aqueous equilibrium [Zn(C10H12N2O8)]²⁻ + H2O ⇌ [Zn(C10H12N2O8)(OH)]³⁻ + H⁺, ligand, in any protonation state: ethylenediaminetetraacetate | ωB97M-V/SMD//B3LYP-D4 with 12 explicit outer waters (remark: this method missed its lab check; the method's mean absolute error on like measurements is 1.6 log units) | pKa at 25 °C: 12.4 | standard Gibbs energy of reaction at 25 °C: 70.8 kJ/mol